First-principles data

[rev-vdW-DF2] the reaction Ni(Cp)* → Ni* + (Cp)* on Al/Ni-terminated NiAl(110): TS Ni···C distance (bond cleavage) = 2.98 Å, abs(ν_imag) at the TS, rigid slab = 80 cm^-1, Q_ads^TS (Bader, net) = -1.16 e, ZPE correction to E_a,fwd = -0.08 eV
[rev-vdW-DF2] reaction Ni(cyclo[CCHCHCHCH])(Cp)* → Ni(Cp)* + cyclo[CCHCHCHCH]* on Si-terminated NiSi2(111): TS Ni···C distance (bond cleavage) = 2.59 Å, abs(ν_imag) at the TS, rigid slab = 36 cm^-1, Q_ads^TS (Bader, net) = -1.77 e, ZPE correction to E_a,fwd = -0.01 eV